We ran LAK on VPtTe$_{4}$ [P2/m] and found that its net magnetic moment is 0.3 μB per atom.
When CoPtAl$_{2}$ [P4/mmm] is calculated with LAK, the net magnetic moment is 0.2 μB per atom.
We ran DFT-PBE on MnZn [Pm-3m] and found that its net magnetic moment is 1.7 μB per atom.
When Cr$_{3}$FeO$_{6}$ [R3] is calculated with DFT-PBEsol, the net magnetic moment is 0.2 μB per atom.
We ran DFT-PBE on VMn$_{2}$Si [Fm-3m] and found that its net magnetic moment is 0.2 μB per atom.
We ran DFT-PBEsol on β-ferrous sulfate and found that its net magnetic moment is 0.7 μB per atom.
We ran DFT-PBE on WVF$_{6}$Cl$_{2}$ [Fm-3m] and found that its net magnetic moment is 0.3 μB per atom.
We ran DFT-r2SCAN on Ti$_{4}$CrMoN$_{6}$ [C2/m] and found that its net magnetic moment is 0.2 μB per atom.
When CuNi$_{3}$ [Pm-3m] is calculated with DFT-r2SCAN (remark: doubtful), the net magnetic moment is 0.4 μB per atom.
We ran r2SCAN+rVV10 on PrNi$_{2}$Si$_{2}$ [I4/mmm] and found that its net magnetic moment is 0.4 μB per atom.
When CoB$_{2}$Si$_{12}$ [Imma] is calculated with DFT-PBE, the net magnetic moment is 0.0 μB per atom.
We ran DFT-PBE on MnCo$_{2}$GaC [P4/mmm] and found that its net magnetic moment is 0.5 μB per atom.